compound & space group & system & method & remark & result \\
\hline
simple cubic elemental antimony & - & - & DFT-r2SCAN & doubtful & density of states within about 0.4 eV of the Fermi level 0.472 states/eV per atom \\
SnGe & Pmma & - & rSCAN & - & density of states within about 0.4 eV of the Fermi level 0.089 states/eV per atom \\
SnSi5C3Ge3 & P3m1 & +1% uniaxial strain along [0001] & DFT-PBE & - & density of states within about 0.4 eV of the Fermi level 0.137 states/eV per atom; energy relative to the unstrained cell 1.245 meV/atom; uniaxial stress, positive in tension 2.417 GPa \\
Zr3Ti4N7 & Immm & -3% biaxial strain in the (100) plane & DFT-r2SCAN & - & density of states within about 0.4 eV of the Fermi level 0.369 states/eV per atom \\
TiVCN & Cm & - & LAK & - & density of states within about 0.4 eV of the Fermi level 0.417 states/eV per atom \\
Mo$_3$W$_2$NbC$_6$ & P3m1 & +4.5% uniaxial strain along [11-20], other dimensions held & DFT-PBE & - & density of states within about 0.4 eV of the Fermi level 0.309 states/eV per atom; energy relative to the unstrained cell 35.24 meV/atom; uniaxial stress, positive in tension 22.89 GPa \\
Pt$_4$GeSi & P-6 & - & LAK & - & density of states within about 0.4 eV of the Fermi level 0.179 states/eV per atom \\
In$_6$Pd$_3$Cu$_2$Co & P2/m & - & DFT-PBE & - & density of states within about 0.4 eV of the Fermi level 0.466 states/eV per atom; spin polarisation near the Fermi level -8.55 %; largest spin moment on one atom 0.573 μB \\
NbW2C3 & P-6m2 & P3m1 order with 33% unlike pairs & WC & doubtful & density of states within about 0.4 eV of the Fermi level 0.306 states/eV per atom \\
LiNb2O5 & Pmmn & - & PBE+D3(BJ) & - & density of states within about 0.4 eV of the Fermi level 0.119 states/eV per atom \\
HfTi2V3N6 & C2/m & - & DFT-r2SCAN & - & density of states within about 0.4 eV of the Fermi level 0.550 states/eV per atom \\
HfSi$_5$C$_4$Ge$_2$ & Pmm2 & +1.6% biaxial strain in the (100) plane & GFN1-xTB (tight binding) & - & density of states within about 0.4 eV of the Fermi level 0.144 states/eV per atom \\